We ran PBEsol on Si at the Σ9 (221)[1-10] symmetric tilt boundary in face-centred cubic Rh (number of solute atoms per unit GB area = 1.15 nm⁻²) (remark: the same calculation in r2SCAN missed its lab check) and found that its strongest-binding-site segregation energy, relative to the most stable site in bulk Rh (negative if bound) is -0.56 eV.